- Cs2MgTiBr6 (space group P-3m1, #164): SCAN (remark: doubtful: the cell and its end members may not have kept one structure) mixing enthalpy with respect to P63/mmc CsTiBr3 and P63/mmc CsMgBr3 15.56 meV per atom